- In2O3 (amorphous), O atom (bonded to 4 In at 2.12 to 2.45 Å), quenched sample no. 5, free of defects: r²SCAN with semicore states (remark: such values missed their lab check; a learned potential made the glass) nuclear quadrupole coupling constant C_Q of ¹⁷O -3.05 MHz
- a-InGaZnO4 (cooling rate 3 K/ps), O atom (bonded to 1 In and 2 Ga; 3.91 Å from the defect) at interstitial H (charge -1; as a hydroxyl; nearest metals Ga at 2.4 Å, Zn at 2.4 Å, In at 2.5 Å, In at 2.8 Å and Ga at 3.3 Å): LAK on r²SCAN geometries (remark: such values missed their lab check; a learned potential made the glass; it may ionize in a larger cell; metals trap two of the electrons, and in HSE06 such forms are almost never as stable as charge +1; includes a lasting rearrangement of the glass; the sign means little, as η is near 1) nuclear quadrupole coupling constant C_Q of ¹⁷O -3.83 MHz